Simulation summary

[DFT-HSE06] ordered PbS₀.₇₅Te₀.₂₅ (Amm2, No. 38), neutral V_Pb center (site 1 of 3), 32 atoms per supercell, pure elements as reference (remark: doubtful: it includes the strain energy of another functional's geometry): ΔEf = 2.62 eV